Computed values

| compound | symmetry | system | method | ionization potential (IP) [eV] |
|---|---|---|---|---|
| B1 N1 | No. 216 | (1 1 0) slab, 7.7 Å film | DFT-PBEsol | 6.62 |